B2 TiPt (space group Pm-3m) | DFT (r2SCAN) | mass per unit volume: 12.77 g cm⁻³ | energy relative to competing phases: 172 meV atom⁻¹ | atomisation energy per atom: 6.02 eV/atom | N(EF): 1.24 per eV per atom
Ba2AgCuO4 (space group I4/mmm, no. 139) | DFT (r2SCAN) | atomic volume: 16 A^3/atom
Li5BiO5 (space group P-1, no. 2) | DD-r²SCANH with spin-orbit coupling | DD-r²SCANH direct–fundamental gap difference Eg,dir − Eg: 0.25 eV
Ni2CoMnO6 (space group R3) | r²SCAN+U | maximum local moment m_max: 2.54 Bohr magnetons | saturation magnetization: 0.25 T | magnetic energy difference ΔE = E_other − EFM (lowest-energy other order): -26 meV per magnetic atom